First-principles data

CuCl(110), reaction Cu* + Cl* + 2 NMe3(g) → Cu vacancy + CuCl(NMe3)2(g) at a top Cu atom (originally bonded to 3 Cl), 1.60 nm² cell
functional: HSE06-D3(BJ)//r2SCAN+rVV10
remark: not checked against measurements; the whole slab distorted, so it may not be the real surface
overall reaction energy, normalized per atom removed: 0.76 eV

fluorinated monoclinic ZrO2(-111), with 18.0 F per nm², reaction Zr* + 4 F* + 2 HCl(g) → Zr vacancy + ZrF2Cl2(g) + 2 HF(g) at a top Zr atom (originally bonded to 6 F; already out on the surface, 6.4 Å from its lattice site), in a rebuilt form of the surface, 1.33 nm² cell
functional: ωB97M-V//r2SCAN+rVV10
remark: r2SCAN+rVV10 missed its lab check on which materials etch; the surface has many rebuilt forms, and lower ones may exist; the surface is metastable, as it has a lower form
overall reaction energy, normalized per atom removed: 2.97 eV

sixfold-coordinated site on the α-AlF3 (01-12) surface, reaction Al* + 3 F* + PEt3(g) → Al vacancy + AlF3(PEt3)(g) at a top Al atom (originally bonded to 6 F), 1.92 nm² supercell
functional: HSE06-D3(BJ)//r2SCAN+rVV10
remark: not checked against measurements
overall reaction energy, normalized per atom removed: 3.52 eV

(101) facet of ZnF2, reaction Zn* + 2 F* + 2 CH4(g) → Zn vacancy + Zn(CH3)2(g) + 2 HF(g) at a top Zn atom (originally bonded to 5 F), 1.32 nm² supercell
functional: r2SCAN+rVV10
remark: this method missed its lab check on which materials etch
overall reaction energy, normalized per atom removed: 5.52 eV

amorphous form of HfOF2, reaction Hf* + 4 F* + 4 HI(g) → Hf vacancy + HfI4(g) + 4 HF(g) at a top Hf atom (originally bonded to 6 F), 1.39 nm² supercell
functional: RPBE//r2SCAN+rVV10
remark: r2SCAN+rVV10 missed its lab check on which materials etch; one site of one small amorphous model
overall reaction energy, normalized per atom removed: 2.24 eV

GaF3 bulk phase in R-3c, etch reaction GaF3(s) + 2 N2H4(g) → GaF3(N2H4)2(g)
functional: rev-vdW-DF2//r2SCAN+rVV10
remark: only r2SCAN+rVV10 has a lab check's verdict
overall reaction energy, normalized per atom removed: -0.35 eV

β-ZrF4(100) with one added ZrF4 unit, reaction Zr* + 4 F* + 4 HNMe2(g) → Zr(NMe2)4(g) + 4 HF(g) at the added Zr atom (originally bonded to 6 F), 1.54 nm² cell
functional: ωB97M-V//r2SCAN+rVV10
remark: r2SCAN+rVV10 missed its lab check on which materials etch
overall reaction energy, normalized per atom removed: 6.97 eV

ScF3(100) at its fivefold site, reaction Sc* + 3 F* + 2 NMe3(g) → Sc vacancy + ScF3(NMe3)2(g) at a top Sc atom (originally bonded to 5 F), 1.62 nm² cell
functional: RPBE//r2SCAN+rVV10
remark: not checked against measurements; includes a rearrangement of the surface; the vacancy's form may be peculiar to r2SCAN+rVV10
overall reaction energy, normalized per atom removed: 2.79 eV

(001) facet of CuCl2, reaction Cu* + 2 Cl* + CNCH3(g) → Cu vacancy + CuCl2(CNCH3)(g) at a top Cu atom (originally bonded to 4 Cl), 1.67 nm² supercell
functional: rev-vdW-DF2//r2SCAN+rVV10
remark: not checked against measurements; a lower magnetic state may exist; its electronic state is in doubt
overall reaction energy, normalized per atom removed: 1.57 eV

anatase TiO2(101) after fluorination to 10.3 F nm⁻², reaction Ti* + 4 F* + 2 SiI4(g) → Ti vacancy + TiF2I2(g) + 2 SiFI3(g) at a top Ti atom (originally bonded to 4 O and 2 F), 1.16 nm² supercell
functional: HSE06-D3(BJ)//r2SCAN+rVV10
remark: r2SCAN+rVV10 missed its lab check on which materials etch
overall reaction energy, normalized per atom removed: 3.36 eV

(0001) facet of LaF3, reaction La* + 3 F* + 2 Hdmae(g) → La vacancy + LaF(dmae)2(g) + 2 HF(g) (dmae = 2-dimethylaminoethoxide) at a top La atom (originally bonded to 9 F), 1.33 nm² supercell
functional: rev-vdW-DF2//r2SCAN+rVV10
remark: r2SCAN+rVV10 missed its lab check on which materials etch
overall reaction energy, normalized per atom removed: 5.62 eV

NiCl2(10-14) surface with one added formula unit of NiCl2, reaction Ni* + 2 Cl* + C2H6(g) → NiCl(C2H5)(g) + HCl(g) at the added Ni atom (originally bonded to 4 Cl), 1.44 nm² supercell
functional: RPBE//r2SCAN+rVV10
remark: r2SCAN+rVV10 missed its lab check on which materials etch; another spin state is close in energy; its electronic state is in doubt
overall reaction energy, normalized per atom removed: 1.58 eV